DFT results

Compound; Symmetry; System; Functional; Result; experiment
Ba2TiSnO6; P4/mmm; -; hybrid DFT (HSE06); "lattice constant a 5.719 Å; lattice constant c 4.063 Å; density 6.712 g/cm³; mean distance to the nearest neighbour 2.166 Å; shortest distance from Sn to its first shell of neighbours 2.032 Å; longest distance from Sn to its first shell of neighbours 2.076 Å"; -
GeSiC3; Imm2; -; DFT (r2SCAN); "lattice constant a 2.802 Å; lattice constant b 16.17 Å; lattice constant c 4.395 Å; density 4.561 g/cm³; mean distance to the nearest neighbour 1.737 Å; shortest distance from Si to its first shell of neighbours 1.842 Å"; -
kesterite Cu2ZnSiS4; -; -; DFT (PBEsol); "lattice constant a 5.223 Å; lattice constant c 10.32 Å; density 4.115 g/cm³; mean distance to the nearest neighbour 2.205 Å"; Cu2ZnSiS4 (α, orthorhombic): density = 3.94 g/cm³ (experimental density)
YPdGeSi; Cmcm; +0.5% biaxial strain parallel to (010); DFT (r2SCAN); "lattice constant a 4.117 Å; lattice constant b 17.22 Å; lattice constant c 4.227 Å; density 6.563 g/cm³; mean distance to the nearest neighbour 2.613 Å; shortest distance from Si to its first shell of neighbours 2.413 Å"; -